## YHfONTe (P3̄m1, no. 164), (011̄3) face
r2SCAN meta-GGA results
surface energy per unit area: 0.8 J/m^2

## YInS₂ (R3̄m, no. 166)
r²SCAN+rVV10 results
enthalpy of formation: -1.6 eV/atom

## NaTmO₂ (R3̄m, no. 166)
HSE06 hybrid DFT results
remark: 4f levels left out
calculated band-gap energy: 5.9 eV

## Sr3ZnSi2O8 (C2/c)
r2SCAN meta-GGA results
modulus of elasticity in shear: 51 GPa
Young's modulus E: 134 GPa

## Hg₂Zn₅Se₅ (Pm, no. 6), (001) face
r²SCAN+rVV10 results
surface energy per unit area: 0.3 J/m^2

## SrPtAl4Ge2 (P4/mmm), (001) surface
r2SCAN meta-GGA results
electron work function: 2.5 eV

## PaTa₂B₃O₁₂ (C2/c, no. 15), (013) face
r2SCAN meta-GGA results
surface energy per unit area: 0.7 J/m^2

## Mg2PtAuSnSb (R3m)
r²SCAN+rVV10 results
net magnetization: 0.0 μB/atom

## NiPtO₄ (P4₁22, no. 91)
r²SCAN+U results
modulus of elasticity in shear: 61 GPa
Young's modulus E: 155 GPa

## RuAs₄ (P2₁/c, no. 14)
r²SCAN+rVV10 results
net magnetization: 0.0 μB/atom

## SrPd2Al2 (I4/mmm), (103) surface
r2SCAN meta-GGA results
electron work function: 3.7 eV

## Na₂Zn₄W₄SiO₁₆F₆ (C2/m, no. 12)
r²SCANh results
remark: without LO-TO splitting
top zone-centre optical mode: 936 cm-1

## CrMnSi₄ (P4/mmm, no. 123)
r2SCAN meta-GGA results
enthalpy of formation: -0.2 eV/atom

## lithium iron arsenide (P4/nmm, no. 129)
r2SCAN meta-GGA results
enthalpy of formation: -0.5 eV/atom

## Ba₆Zn₂Ga (Fmmm, no. 69)
optB86b-vdW results
mean atomic volume: 41 A^3/atom

## 1T-titanium(IV) telluride (P3̄m1, no. 164)
r²SCAN, from the Fermi surface results
average plasma frequency (r2SCAN): 2.98 eV

## V2Mo3O14 (C2)
r²SCAN+rVV10 results
mean atomic volume: 14 A^3/atom

## Pb3SnGe4Te8 (Cm)
r²SCAN+rVV10 results
net magnetization: 0.0 μB/atom

## MgSiO3 (Pbcn)
r2SCAN meta-GGA results
calculated density: 3.10 g cm⁻³
E_hull (compound itself excluded from the hull): 6 meV per atom
energy of cohesion: 6.04 eV/atom
lab value: density = 3.1 g/cm³ (protoenstatite, theoretical (X-ray) density)

## BaRu2O8 (Fddd)
r2SCAN meta-GGA results
remark: the magnetic order is undecided
net magnetization: 0.2 μB/atom

## mercury(II) sulfide (C2/c, no. 15), temperature: 300
derived from AMSET without the carriers' screening of phonons (r²SCAN's bands fitted to HSE06's, with spin-orbit coupling), and from the phonons' Boltzmann equation (r²SCAN+rVV10) results
n-type zT_max at 600 K with κ_lat extrapolated from 300 K: 0.5

## Zr2CoGa8 (P4/mmm)
r2SCAN meta-GGA results
enthalpy of formation: -0.4 eV/atom

## Zn4Si (P-3m1)
r2SCAN meta-GGA results
enthalpy of formation: 0.1 eV/atom

## Cs₂Pt₃Se₄ (Fmmm, no. 69)
r²SCAN+rVV10 results
net magnetization: 0.0 μB/atom